When trigonal RbCuGa2Cl8 (space group P-3) is calculated with r²SCAN+rVV10, the volume is 24.7 Å³ per atom.

We ran r²SCAN on monoclinic U3Np2PuN6 (space group C2/m) and found that its electrons per atom (filled shells, Np 5f) is 3.9, its band centre from the Fermi level (filled shells, Np 5f) is -0.95 eV, its electrons per atom (filled shells, Pu 6d) is 1.7, its band centre from the Fermi level (filled shells, Pu 6d) is -2.65 eV, its electrons per atom (filled shells, Pu 5f) is 5.2 and its band centre from the Fermi level (filled shells, Pu 5f) is -1.08 eV.

When Ti5Fe4Ir (space group P4/mmm) is calculated with r²SCAN, the nearest neighbours (Ti–Fe) is 2.55 Å and the nearest neighbours (Ti–Ir) is 2.69 Å.

When monoclinic Hg5I2 (space group C2/m) is calculated with r²SCAN+rVV10, the mean Bader basin volume (Hg) is 28.0 Å³ and the mean Bader basin volume (I) is 39.3 Å³.

When 99Ru Mössbauer spectroscopy of orthorhombic V3Ru2Pt3 (space group Immm) is calculated with r²SCAN, the isomer shift against Ru metal (Ru) is -0.03 mm/s, the quadrupole coupling (Ru) is -0.10 mm/s, the field gradient Vzz (Ru) is -1.33 ×10²¹ V/m² and the field gradient's asymmetry (Ru) is 0.10.

We ran r²SCAN on monoclinic La2IrCu (space group P2_1/m) (remark: metallic, and in good metals electrons carry most of the heat) and found that its bulk over shear modulus is 4.25, its longitudinal sound speed is 3.17 km/s, its transverse sound speed is 1.34 km/s, its mean sound speed is 1.52 km/s, its Debye temperature is 155 K and its minimum lattice thermal conductivity is 0.39 W/(m K).

We ran r²SCAN+U on monoclinic NiFe2(PO4)2 (space group P2_1/c) and found that its elastic constant (C44) is 59.5 GPa, its elastic constant (C55) is 41.7 GPa, its elastic constant (C66) is 40.5 GPa, its elastic constant (C15) is -25.2 GPa, its elastic constant (C25) is -13.8 GPa and its elastic constant (C35) is -13.0 GPa.

When monoclinic KNaZnP2O7 (space group P2_1/c) is calculated with r²SCAN shifted to the HSE06 gap, the refractive index at long wavelengths is 1.54, the electronic permittivity is 2.36, the refractive index at 589 nm is 1.55, the birefringence at long wavelengths is 0.009, the birefringence at 589 nm is 0.009 and the Abbe number is 77.